Computed values

With RPBE ΔSCF on r²SCAN+rVV10 geometries, we obtain for a surface Rh atom (bonded to 9 Rh, and to Cl of the adsorbate; level with the adsorbate-free surface's top heavy atom; one of 3 alike) beside intact adsorbed SiHCl3 on clean Rh(111) (1.01 nm⁻² coverage) (remark: its lab check passed, but had no case like this; at best metastable, as a reacted form is lower) a binding energy of the Rh 3d5/2 photoemission line (zero at the Fermi level, calibrated using one measured line) of 306.76 eV and an EB(Rh 3d5/2) − EB(substrate Rh 3d5/2) of -0.46 eV.